DFT results

Ge2Li3Pt (No. 141) by r2SCAN meta-GGA -> enthalpy of formation -0.6 eV/atom
SSe2 (No. 14) by r2SCAN meta-GGA -> enthalpy of formation 0.0 eV/atom
GaLaN2 (No. 61) by r2SCAN meta-GGA -> enthalpy of formation -0.9 eV/atom
Se3Si2 (No. 162) by r2SCAN meta-GGA -> enthalpy of formation -0.5 eV/atom
palladium(II) selenide (No. 84) by HSE06 hybrid DFT -> enthalpy of formation -0.5 eV/atom
spinel cadmium indium selenide by r2SCAN+rVV10 -> enthalpy of formation -0.7 eV/atom
P2SSc3 (No. 164) by r2SCAN meta-GGA -> enthalpy of formation -1.9 eV/atom
Ba4O4Sr (No. 87) by r2SCAN meta-GGA -> enthalpy of formation -2.4 eV/atom